First-principles data

* monoclinic ZrO2 (P21/c), H on O's site, threefold O site, charge -1, no free-carrier scattering, 1e20 defects/cm³, averaged over directions: HSE06 (partly with r2SCAN force constants) + T-matrix and Boltzmann transport (remark: the same calculation in r2SCAN missed its lab check on dopants that give free carriers; the defect's scattering is probably a little low; the change in the bonds probably reaches beyond the atoms calculated; the host's anharmonic force constants fit less well than usual) lattice thermal conductivity (LTC) at T = 200 K 13.5 W/(m·K), lattice thermal conductivity (LTC) at T = 400 K 7.09 W/(m·K), lattice thermal conductivity (LTC) at T = 600 K 5.06 W/(m·K)
* gallium phosphide, oxygen atom occupying a phosphorus lattice site adjacent to a magnesium atom occupying a gallium lattice site (O_P–Mg_Ga), charge -2, atom: O with 2 Ga at 1.90 Å and 1 Mg at 1.98 Å, part of the defect: HSE06 ΔSCF on r2SCAN geometries (remark: such values missed their lab check; one k-point can split like atoms by about 0.3 eV) ΔE_B(O 1s) relative to O_P (q = +1) -1.78 eV
* N on O's site with added H near the interface of amorphous Al2O3 on amorphous In3GaZn2O8, 6.9 Å into the amorphous In3GaZn2O8 from interface 1: HSE06 (remark: one site in one model; its depth differs with its charge) integrated spin density in charge state +2 0.00 μ_B
* CH2NCH adsorbed on Si-terminated IrSi(011) (axes b < a < c) precovered with 7.6 Si per nm², 1.57 nm² cell: rev-vdW-DF2 closest C(ads)–Si(surf) contact 1.97 Å, closest N(ads)–Si(surf) contact 1.90 Å, r_max(C–H), adsorbate-internal bonds 1.10 Å, r_max(C–N), adsorbate-internal bonds 1.45 Å
* Ge(100)-(2×1):H with H–Ge–Ge–H dimers, Mo atom (in Cl2MoO2; bonded to 2 O and 2 Cl, and to Ge of the surface) of reacted MoO2Cl2 (inserted into a surface Ge-Ge bond), at a coverage of 0.78/nm²: PBEsol ΔSCF on r2SCAN+rVV10 geometries (remark: its lab check passed, but had no case like this; its calibration, in a metal, may not carry over; other products may be lower; less sure, as electrons probably drifted into a level that the hole pulls down; less sure for a transition metal in a compound) E_B(Mo 3d5/2) (adsorbate-free surface E_vac = 0, calibrated to one experimental line) 235.32 eV
* zb-GaN:Li,Hf with Li on 2.08% and Hf on 4.17% of cation sites, fully relaxed Ga45Hf2LiN48 supercell, one special quasi-random structure: r2SCAN+rVV10 volume per cation 22.93 Å³
* aqueous complex formation ([Zr(OH)2(H2O)6]^2+ + C9H7NO = [Zr(C9H6NO)(OH)(H2O)4]^2+ + 3 H2O), ligand, in any protonation state: 8-hydroxyquinolinate: PBE0-D3(BJ)/SMD//B3LYP-D4 with no outer waters (remark: not checked against measurements, and ωB97M-V/SMD's mean absolute error on binding constants is 9.3 log units) log K at 25 °C 9.3
* Ti_1 on Ag(110): r2SCAN+rVV10 (remark: this method missed its lab check on metal adatoms; the adatom is metastable, as it's lower once it enters or rearranges the surface) adatom adsorption energy, E_ads = E(slab+atom) − E(slab) − E(atom) -3.221 eV
* amorphous In-Ga oxide (In:Ga = 1:1), Ga atom (bonded to 5 O; 3.55 Å from the defect) at an O vacancy (charge +2; the missing O was bonded to 2 In and 1 Ga; nearest metals In at 1.9 Å, In at 2.3 Å, Ga at 2.6 Å, Ga at 3.1 Å and In at 3.2 Å): r2SCAN (remark: such values missed their lab check; a learned potential made the glass) ⁷¹Ga quadrupole coupling C_Q (eQV_zz/h) -19.2 MHz, quadrupolar asymmetry 0.71
* the reaction Mo(NH3)(CO)4* → Mo(CO)4* + NH3* on Mo/N-terminated β-Mo2N(001): harmonic transition-state theory on RPBE//rev-vdW-DF2 (remark: only an estimate, as no saddle converged) lg(k_fwd/s⁻¹) at 200 °C 7.9, lg(k_fwd/s⁻¹) at 300 °C 8.7, lg(k_fwd/s⁻¹) at 400 °C 9.4
* Al_1 on Ta(100): r2SCAN+rVV10 (remark: this method missed its lab check on barriers) E_d (hopping, easiest direction) 1.439 eV, surface exchange barrier 1.921 eV
* amorphous indium gallium zinc oxide with an atomic ratio of In:Ga:Zn = 10:1:1, In atom (bonded to 5 O; 3.22 Å from the defect) at an O vacancy (charge 0; the missing O was bonded to 2 In and 1 Ga; nearest metals Ga at 1.5 Å, In at 1.6 Å, In at 2.3 Å, In at 3.2 Å and In at 3.5 Å): LAK on r2SCAN geometries (remark: such values missed their lab check, which had only other elements; a learned potential made the glass) C_Q (e²qQ/h) of ¹¹⁵In -280 MHz
* a single Zn adatom on Os(0001): transition-state theory on r2SCAN+rVV10 (remark: this method missed its lab check on barriers) single-path hopping rate in the most favorable direction at 25 °C 1e+10 s⁻¹, single-path hopping rate in the most favorable direction at 100 °C 2.9e+10 s⁻¹, single-path hopping rate in the most favorable direction at 250 °C 9.9e+10 s⁻¹
* Ge diffusion along the coincidence interface of Ru(0001) with Ti-terminated TiN(111), matched at 16:13 surface cells, rotated by 13.9°, TiN strained by 0.3% and 0.3%: PBEsol (remark: the same calculation in r2SCAN missed its lab check; an idealized interface) relative energy of substitutional Ge, referenced to the most stable Ge state there 0.00 eV, energy of substitutional Ge paired with an Ru-site vacancy, relative to the lowest-energy Ge state there 1.47 eV
* zinc-blende GaAs (F-43m), Ga on As's site next to N on As's site, charge +1, spin 1/2, about C1 symmetry, nucleus: As with 4 Ga at 2.45 to 2.47 Å, 3.83 Å from the atom with the most spin: PBEsol on HSE06 geometries C_Q(⁷⁵As) 28.8 MHz, spin density integrated over the atom's Voronoi cell 0.039 electrons
* SiO2(101) (α-cristobalite, 4.9 single silanols/nm²), band of the bend of OH bonded to Ga and Si (one mode per cell) at the reacting site after the step Ga-O-H* + HfCl4 → Ga-O-HfCl3* + HCl (earlier: GaMe3 binds at O-H and loses Me as CH4, then H2O replaces the grafted group's Me with OH, releasing CH4 (twice)), 1.6 nm² surface cell: PBEsol (remark: such values missed their lab check in r2SCAN+rVV10; another conformer than in r2SCAN+rVV10; the product may have lower forms) harmonic normal-mode frequency 985 cm⁻¹
* Al(CH3CH(CH2)CH3)(Me-amd) adsorbed on Al/Cu-terminated η2-CuAl(001) (axes b < c < a), Me-amd: N,N'-dimethylacetamidinate: r2SCAN+rVV10//rev-vdW-DF2 (remark: the same calculation in rev-vdW-DF2 missed its lab check) formation energy ΔE_f with respect to solid aluminum and gaseous CH4, NH3 and H2 4.53 eV
* amorphous indium gallium zinc oxide with an atomic ratio of In:Ga:Zn = 1:1:4, Zn atom (bonded to 3 O and 1 H; to 4 O without the defect; 1.83 Å from the defect) at an O vacancy holding one H (charge +1; as H on metal; the missing O was bonded to 1 In, 1 Ga and 2 Zn; nearest metals Ga at 1.8 Å, Zn at 2.0 Å, In at 2.5 Å, Zn at 2.6 Å and Ga at 3.2 Å): LAK on r2SCAN geometries (remark: such values missed their lab check; a learned potential made the glass) ⁶⁷Zn quadrupole coupling constant (C_Q) -24.1 MHz
* gaseous ReF4, name: rhenium tetrafluoride: binary-encounter-Bethe (BEB) theory on G0W0 levels//ωB97X-D3(BJ) (remark: not checked against measurements) peak total electron-impact ionisation cross-section 9.36 Å², electron energy at which the ionization cross section peaks 109 eV
* polar orthorhombic Hf0.75Zr0.25O2 (space group 29) with cation-site Ca at 3.12% and compensating O vacancies on 1.56% of the O sublattice, fully relaxed, one Hf23Zr8CaO63 SQS, uniform switching through the tetragonal P4_2/nmc structure: r2SCAN+rVV10 (remark: not checked against measurements) energy barrier for polarization reversal 57.4 meV per formula unit, relative energy of the reversed state (initial state = 0, dopants not redistributed) 16.5 meV per formula unit, ½ΔP on switching, c-axis component 49.3 μC cm⁻²
* O(2×1)/Mo(110) with threefold-hollow adsorption at θ_O = 0.5, C atom (bonded to H and 2 C; one of 5 alike) of intact adsorbed PhSH, at a coverage of 0.89/nm²: r2SCAN ΔSCF on r2SCAN+rVV10 geometries (remark: not checked against measurements) core-level C 1s binding-energy shift (relative to C bonded to H and 2 C in gaseous PhSH, a mean over 5 such atoms, after adding the adsorbate-free surface's work function) -0.73 eV, initial-state part of the C 1s shift (relative to C bonded to H and 2 C in gaseous PhSH, a mean over 5 such atoms, after adding the adsorbate-free surface's work function) 1.21 eV, final-state (screening) part of the C 1s shift (relative to C bonded to H and 2 C in gaseous PhSH, a mean over 5 such atoms, after adding the adsorbate-free surface's work function) -1.94 eV
* a single Os adatom on Zn(0001): transition-state theory on PBEsol (remark: the same calculation in r2SCAN+rVV10 missed its lab check on barriers; the adatom is partly embedded, or the surface buckles under it; the prefactor is assumed, and may be tenfold off) single-path hopping rate in the most favorable direction at 25 °C 1.3e-06 s⁻¹, single-path hopping rate in the most favorable direction at 100 °C 0.0093 s⁻¹, single-path hopping rate in the most favorable direction at 250 °C 250 s⁻¹, single-path hopping rate in the most favorable direction at 400 °C 75000 s⁻¹
* the aqueous cleavage of the Si-N bond of Si(SiH3)2(NH2)-NHSiH3 (a cluster model of silicon-rich nitride) by H3PO4, 3 further explicit waters, etchant at 1 mol/L, associative path: ωB97M-V/SMD//B3LYP-D4 (remark: this method missed its lab check; no saddle was found, so a constrained structure stands in for it) electronic energy of the first transition state (Si-O bond formation) relative to the separated reactants -51.4 kJ/mol, electronic energy of TS3 (Si-N bond cleavage) relative to the separated reactants -79.4 kJ/mol
* polar orthorhombic (Pca21) ZrO2 with La on 12.5% of the cation sites and W on 6.25% of the cation sites, fully relaxed Zr26La4W2O64 supercell, one special quasi-random structure: PBEsol (remark: not checked against measurements) Hill bulk modulus, B_H 175 GPa, shear modulus (Voigt–Reuss–Hill average) 77 GPa